F-covered amorphous SiO₂ (4.1 F atoms/nm²), etch step (*O)2SiF2 + Cl(g) → (*O)SiClF2 + *O• (Cl• breaking the Si-O back bond, from the Si side; once the site has reacted with 1 HF), Si site with initial d(Si–F) = 1.56, 1.57 Å and d(Si–O) = 1.60, 1.60 Å, 1.45 nm² supercell | transition-state theory on ωB97M-V//r²SCAN+rVV10 with a CCSD(T) cluster correction (remark: this method missed its lab check on barriers; one patch of a glass that a learned potential made; one site of one small amorphous model; semilocal DFT tends to lower or remove radicals' barriers; the surface is metastable, as it has a lower form) | log10 of the surface reaction rate constant in s⁻¹ at 25 °C, from the adsorbed state: -15.9 | log10 of the surface reaction rate constant in s⁻¹ at 250 °C, from the adsorbed state: -3.9
H-terminated Si(001)-(2×1) with rebonded SB steps, reaction SnH4(g) + H* → SnH3* + H2(g) (exchange with a surface group; the two bonds swap partners) at a surface Si atom that is rebonded to a step, periodic surface cell, 4.73 nm² | transition-state theory on HSE06-D3(BJ)//r²SCAN+rVV10 with a ωB97M-V cluster correction (remark: not checked against measurements; a lower path may exist) | log10 of the surface reaction rate constant in s⁻¹, starting from the adsorbed state, at 800 °C: 0.6
hydrogen-passivated (2×1) reconstruction of the silicon (001) surface, outside the reaction site, reaction C2H2(g) → C2H2* (addition to dangling bonds; one C atom bonds to each site) at the two atoms of one dimer (bare Ge and bare Ge), periodic surface cell, 2.36 nm² | transition-state theory on rev-vdW-DF2//r²SCAN+rVV10 (remark: r2SCAN+rVV10 missed its lab check on barriers) | log10 of the surface reaction rate constant in s⁻¹, starting from the adsorbed state, at 800 °C: 10.9 | log10 of the surface reaction rate constant in s⁻¹, starting from the adsorbed state, at 1000 °C: 11.1
H/InN(0001), reaction GaCH3(g) + H* → GaH(CH3)* (insertion in a surface bond) at a surface In atom, 0.75 ML H coverage, 1.30 nm² surface cell | transition-state theory on RPBE//r²SCAN+rVV10 (remark: not checked against measurements) | log10 of the surface reaction rate constant in s⁻¹, starting from the adsorbed state, at 400 °C: 6.4 | log10 of the surface reaction rate constant in s⁻¹, starting from the adsorbed state, at 550 °C: 7.6 | log10 of the surface reaction rate constant in s⁻¹, starting from the adsorbed state, at 700 °C: 8.4
hydrogen-passivated (2×1) reconstruction of the germanium (001) surface, outside the reaction site, reaction Ga(CH3)2* + H* → GaCH3* + CH4(g) (elimination from an adsorbed fragment; the group's CH3 leaves with the other site's H) at neighbouring atoms of two dimers in one row (Ge-Ga(CH3)2 and Ge-H), periodic surface cell, 2.56 nm² | transition-state theory on rev-vdW-DF2//r²SCAN+rVV10 (remark: not checked against measurements) | log10 of the rate constant in s⁻¹ at 300 °C: 0.3 | log10 of the rate constant in s⁻¹ at 400 °C: 2.1 | log10 of the rate constant in s⁻¹ at 500 °C: 3.5
a-Si₃N₄ (4.3 F nm⁻², 4.3 NH nm⁻²), etch step (*N)SiF3 + HF(g) + HF(g) → *NH + HF(g) + SiF4(g) (HF breaking the last Si-N back bond, with a second HF as the proton's relay; once the site has reacted with 2 HF), scission of the 1.68 Å bond at the Si with starting bonds Si-F 1.57, 1.57, 1.58 Å and Si-N 1.68 Å, in-plane cell area 1.16 nm² | transition-state theory on HSE06-D3(BJ)//r²SCAN+rVV10 (remark: r2SCAN+rVV10 missed its lab check on barriers; a higher saddle may lie on the way; a lower adsorbed state, with the proton already passed, may exist; its edge-sharing tetrahedra may be unusually reactive; one patch of a glass that a learned potential made; one site of one small amorphous model; the reference surface relaxed to a lower form; the surface is metastable, as it has a lower form) | log10 k (k in s⁻¹, reaction from the adsorbed state, 25 °C): -6.6 | log10 k (k in s⁻¹, reaction from the adsorbed state, 250 °C): 0.9 | log10 k (k in s⁻¹, reaction from the adsorbed state, 600 °C): 4.8
otherwise clean Si₀.₇₅Ge₀.₂₅(001)-2×1 with its in-plane lattice constant fixed to that of Si (strain −1.0%), reaction H* + H* → H2(g) (recombinative desorption) at the two atoms of one dimer (Si-H and Ge-H), periodic surface cell, 2.36 nm² | transition-state theory on HSE06-D3(BJ)//r²SCAN+rVV10 (remark: r2SCAN+rVV10 missed its lab check on barriers; a higher saddle may lie on the way; one random arrangement of the alloy; other bonds change too; the surface rearranged as it relaxed) | log10 of the rate constant in s⁻¹ at 400 °C: -1.0 | log10 of the rate constant in s⁻¹ at 600 °C: 2.3 | log10 of the rate constant in s⁻¹ at 800 °C: 4.5 | log10 of the rate constant in s⁻¹ at 1000 °C: 5.9
clean Si(001)-2×1 with a single Ga atom at the nearest non-bonded equivalent surface site, reaction SiH3CH3(g) → SiH2CH3* + H* (dissociative adsorption) at the two atoms of one dimer (bare Si and bare Si), periodic surface cell, 2.36 nm² | transition-state theory on rev-vdW-DF2//r²SCAN+rVV10 (remark: r2SCAN+rVV10 missed its lab check on barriers) | log10 of the surface reaction rate constant in s⁻¹, starting from the adsorbed state, at 800 °C: 10.6 | log10 of the surface reaction rate constant in s⁻¹, starting from the adsorbed state, at 1000 °C: 10.8